Computed values

At the PBEsol level, orthorhombic FeNiSi$_2$ [Pmn2$_1$, No. 31] shows an enthalpy of formation of -0.58 eV per atom.
At the MACE-MPA-0 (machine-learned potential) level, tetragonal BaLi$_2$GeSe$_4$ [I$\bar{4}$2m, No. 121] shows an enthalpy of formation of -1.15 eV per atom.
According to LDA, monoclinic ordered Hf$_{0.5}$Ti$_{0.5}$N [C2/m, No. 12] has an enthalpy of formation of -2.17 eV per atom.
At the MACE-MPA-0+D3(BJ) (machine-learned potential) level, monoclinic In$_6$Se$_5$S [Cm, No. 8] shows an enthalpy of formation of -0.52 eV per atom.
At the MACE-MPA-0 (machine-learned potential) level, orthorhombic K$_2$NaLiAu$_4$S$_4$ [Imm2, No. 44] (remark: doubtful: it relaxed to a cell whose proportions differ from the given one's by over 8%) shows an enthalpy of formation of -0.67 eV per atom.
According to LDA, tetragonal WS$_3$ [P4/ncc, No. 130] (remark: doubtful: it includes the strain energy of another functional's geometry) has an enthalpy of formation of -0.46 eV per atom.
According to revPBE+D3(BJ), a freestanding sheet of rhombohedral ordered In$_{0.5}$Ga$_{0.5}$Se [R3m, No. 160] (1 layer) has an enthalpy of formation of -0.39 eV per atom.
According to MACE-MPA-0 (machine-learned potential), ScGaO3 [R-3] has an enthalpy of formation of -2.80 eV per atom.
At the PET-MAD-S 1.6 (machine-learned potential) level, orthorhombic CsPbBr$_3$ [Amm2, No. 38] shows an enthalpy of formation of -1.62 eV per atom.
At the PBEsol level, monoclinic Ti$_3$TaNb$_2$C$_6$ [P2/m, No. 10] shows an enthalpy of formation of -0.83 eV per atom.
According to r²SCAN, orthorhombic PtCo$_2$Si$_6$ [Immm, No. 71] has an enthalpy of formation of -0.44 eV per atom.
At the PBEsol level, rhombohedral LiVO$_2$ [R$\bar{3}$m, No. 166] shows an enthalpy of formation of -2.34 eV per atom.
According to PBE+D3(BJ), monoclinic ordered SnS$_{1.75}$Se$_{0.25}$ [Pm, No. 6] has an enthalpy of formation of -0.51 eV per atom.
At the AM05 level, In2AlGa5As8 [Cm] (remark: doubtful: it includes the strain energy of another functional's geometry) shows an enthalpy of formation of -0.29 eV per atom.
At the PBEsol level, GeWO5 [Cm] shows an enthalpy of formation of -1.82 eV per atom.
According to PET-OMAD-S (machine-learned potential), Si2GeSn [P3m1] has an enthalpy of formation of 0.10 eV per atom.